Q: What does SevenNet-0 (machine-learned potential) give for Ca2HfZrGe2O10 (P-1) (remark: doubtful: the cells may differ in a second way, such as a distortion that only some of them made, so their differences needn't come from the stated change)?
A: The volume per atom is 13.6 Å3/atom.

Q: What does r2SCAN give for barium magnesium platinum silicide (BaMg₂PtSi) (No. 107)?
A: The volume per atom is 23.4 Å3/atom.

Task: estimate the PBEsol result for AgBSe₂ (No. 122).
Answer: mean high-frequency relative permittivity 9.376 and mean long-wavelength refractive index 3.062

Task: estimate the PBEsol result for SrPdTe (P-6m2).
Answer: Debye temperature from elastic constants 221.5 K

Q: What does MS-B86bl give for ruthenium antimonide (Ru₃Sb) (No. 194)?
A: The E_form is 0.21 eV atom⁻¹.

Task: estimate the HSE06 result for W3Mo3SnGe (R3) (on the lattice of Nb3Mo3SnGe).
Answer: theoretical band gap 0.00 eV

Task: estimate the r2SCAN result for Hf2Nb2CN3 (P4/mmm).
Answer: density of electronic states g(E) within roughly 0.2 eV on either side of the Fermi level 0.409 states/eV per atom

Q: What does PBEsol give for GaAl3PSb3 (Cm)?
A: The lowest q = 0 optical phonon frequency ν_opt (minus sign if imaginary) is 46.82 cm-1.

Task: estimate the PBEsol result for ordered Ge₀.₂₅Si₀.₇₅ (No. 148).
Answer: density of electronic states g(E) within roughly 0.2 eV on either side of the Fermi level 0.131 states/eV per atom

Q: What does rSCAN give for L12 TaIr3 (Pm-3m) (at 4 GPa)?
A: The density of electronic states g(E) within roughly 0.2 eV on either side of the Fermi level is 0.312 states/eV per atom and the average Fermi velocity is 6.714 10⁵ m/s.

Q: What does HISS+SOC give for LaPdSi (P-6m2) (-1.2% uniaxial strain along [1-100])?
A: The theoretical band gap is 0.00 eV.

Q: What does HSE06 give for Y2In2GaN5 (R-3m) (-2.25% biaxial strain in the (10-10) plane) (remark: without LO-TO splitting)?
A: The highest Γ-point phonon frequency is 637 cm-1.

Q: What does PBEsol give for copper mercury scandium selenide (CuHg₂ScSe₄) (No. 82) (remark: without LO-TO splitting)?
A: The highest Γ-point phonon frequency is 274 cm-1.

Q: What does rMGGAC give for ordered Mg₀.₇₅Hg₀.₂₅S (No. 65) (remark: doubtful)?
A: The harmonic mean of the directional hole effective masses is 0.520 m_e.

Task: estimate the HSE06 result for niobium germanium carbide MAX phase (No. 194).
Answer: volume per atom 14.1 Å3/atom

Task: estimate the PBEsol+DMFT result for Ni6Au3ZnCu2 (C2/m).
Answer: highest long-lived on-site d-electron moment in the paramagnetic (PM) phase 0.308 μB, maximum equal-time d-shell moment 0.996 μB and mass enhancement m*/m 2.178

Q: What does HISS give for SnO₂ (tin dioxide) (No. 61)?
A: The theoretical band gap is 4.20 eV.
Measurements on SnO2 (P42/mnm) find a band gap of 3.6 eV (n-type).

Task: estimate the HSE12s result for the Ta-Rh compound TaRh (No. 129).
Answer: density of electronic states g(E) within roughly 0.2 eV on either side of the Fermi level 0.578 states/eV per atom and average Fermi velocity 4.499 10⁵ m/s

Q: What does SevenNet-l3i5+D3(BJ) (machine-learned potential) give for LaInCu2O4 (P-3m1)?
A: The volume per atom is 16.0 Å3/atom.

Task: estimate the PBEsol result for Pb₃ZnSeTe₃ (No. 38).
Answer: aggregate shear-wave velocity VS 1.481 km/s and Debye temperature from elastic constants 156.0 K

Task: estimate the SevenNet-0 (machine-learned potential) result for the Hf-Rh-Au compound Hf₂RhAu₃ (No. 99) (remark: without LO-TO splitting).
Answer: highest Γ-point phonon frequency 160 cm-1

Q: What does r²SCAN50+SOC give for lithium gold chloride (Li₃AuCl₄) (No. 160)?
A: The volume per atom is 21.3 Å3/atom.

Q: What does HSE06 give for titanium iridium antimonide (Ti₆IrSb) (No. 200)?
A: The volume per atom is 16.5 Å3/atom.

Q: What does PBEsol give for MgHgS2 (R3m) (at 1 GPa)?
A: The lowest q = 0 optical phonon frequency ν_opt (minus sign if imaginary) is 40.40 cm-1, the mean κ_lat (T = 300 K) is 3.180 W/m·K, the κph(300 K) perpendicular to the c axis is 3.939 W/m·K, the c-axis phonon thermal conductivity κph at T = 300 K is 1.661 W/m·K and the mean phonon thermal conductivity κph at 300 K, excluding phonon-isotope scattering is 3.219 W/m·K.